DFT results

DFT-PBEsol run on α-gallium(III) oxide in R-3c, Ti on the Ga site (TiGa), 1 in 16 (remark: doubtful: the moment doesn't fit the electron count, so bands are partly filled on this k-mesh) finished: total spin moment per cell = 0.785 μ_B, highest spin moment of any atom = 0.526 μ_B
DFT-PBEsol run on SiGe in P63mc, neutral Si vacancy (site 1 of 3), 36-atom cell (remark: doubtful: the moment doesn't fit the electron count, so bands are partly filled on this k-mesh) finished: total spin moment per cell = 0.667 μ_B, highest spin moment of any atom = 0.074 μ_B
DFT (r2SCAN) run on Mg₃Y₂Si₃N₈ in Pm, neutral missing N atom (VN) (site 1 of 6), 32-atom cell finished: total spin moment per cell = 1 μ_B, highest spin moment of any atom = 0.053 μ_B
WC run on scheelite-type hafnium germanate, Mg on the Hf site (MgHf), 1 in 4 finished: total spin moment per cell = 2 μ_B, highest spin moment of any atom = 0.208 μ_B
HSEsol run on famatinite-type Cu₃SbSe₄, Mo on the Cu site (MoCu) (site 1 of 2), 16.7% Mo finished: total spin moment per cell = 1 μ_B, highest spin moment of any atom = 1.121 μ_B
r2SCAN+rVV10 run on Ba2Sc2O5 in Pbam, Cs substituting for Ba, 1 in 8 finished: total spin moment per cell = 0.996 μ_B, highest spin moment of any atom = 0.237 μ_B
DFT-PBEsol run on AlBAs₂ in P1, S on the As site (SAs) (site 6 of 6), 1 in 24 finished: total spin moment per cell = 1 μ_B, highest spin moment of any atom = 0.260 μ_B
DFT-PBEsol run on SiO2 in C2/m, C substituting for O (site 8 of 8), 1 in 24 finished: total spin moment per cell = 2 μ_B, highest spin moment of any atom = 0.991 μ_B
vdW-DF-cx run on ordered MgS₀.₅Te₀.₅ in R3m, neutral missing Mg atom (VMg) (next to 1 S and 3 Te), 64-atom cell (remark: doubtful: the moment doesn't fit the electron count, so bands are partly filled on this k-mesh) finished: total spin moment per cell = 1.69 μ_B, highest spin moment of any atom = 0.229 μ_B
DFT (r2SCAN) run on Cs2RbFeF6 in Fm-3m, Co substituting for Fe, 1 in 4 (remark: doubtful: the run may have ended in a false, metastable or unconverged electronic or spin state) finished: total spin moment per cell = 15 μ_B
r2SCAN+D3(BJ)-ATM run on BaSrPtO₃ in C2/m, P on the O site (PO) (site 2 of 3), 1 in 18 finished: total spin moment per cell = 1 μ_B, highest spin moment of any atom = 0.320 μ_B
DFT (r2SCAN) run on magnesium cyanamide in R-3m, Na on the Mg site (NaMg), 1 in 16 (remark: doubtful) finished: total spin moment per cell = 0.496 μ_B, highest spin moment of any atom = 0.011 μ_B